DFT results

Compound & Symmetry & System & Theory & Remark & Result \\
\hline
Ru & P6$_3$/mmc & atomic hydrogen adsorbed on the (0001) surface, stepped (01$\bar{1}$9), unreconstructed, step type: A (close-packed, square microfacet), step sequence: alternating A/B, avg. terrace width: 10.5 Å, H line density: 1 per 8.1 Å of step & DFT (PBEsol) & not checked against measurements; the binding is too near zero to tell its sign & E$_{terrace}$ − E$_{step}$ (total energies at the most stable site of each kind, positive if the step is preferred) -0.04 eV; step energy change Δβ per unit length (H moved from terrace to step) 5 meV/Å; base-10 logarithm of the occupation of the most favourable step site relative to the most favourable terrace site (dilute Boltzmann approximation, 25 °C) -0.7; base-10 logarithm of the occupation of the most favourable step site relative to the most favourable terrace site (dilute Boltzmann approximation, 200 °C) -0.4; base-10 logarithm of the occupation of the most favourable step site relative to the most favourable terrace site (dilute Boltzmann approximation, 400 °C) -0.3 \\
S-decorated O vacancy near the interface of amorphous Al$_2$O$_3$ on amorphous InGaZnO$_4$ & - & distance from interface 1 into the amorphous Al$_2$O$_3$: 0.6 Å & HSE06 hybrid DFT & one site in one model; the passivant doesn't stay bonded at the defect; this method missed its lab check & A$_{iso}$(33S) of the atom with the highest spin population, q = +3 17.8 MHz \\